Computed values

crystal, space group, method, result
CsV₃O₈, "P2₁/m, monoclinic", r2SCAN, electric field gradient Vzz at Cs -8.10 ×10²¹ V/m²; Cs-site field-gradient asymmetry parameter 0.88; unsigned quadrupole coupling constant (QCC) of Cs 0.671 MHz; highest zero-field quadrupole resonance frequency of the Cs nuclei 0.132 MHz
Ca₃HfNb₃N₈, "R3̄m, rhombohedral", r2SCAN, Fermi-level DOS projected onto Ca 3d orbitals (per eV per Ca atom) 0.14; Fermi-level DOS projected onto Hf 5d orbitals (per eV per Hf atom) 0.060; Fermi-level DOS projected onto Nb 4d orbitals (per eV per Nb atom) 0.43; Fermi-level DOS projected onto N 2p orbitals (per eV per N atom) 0.071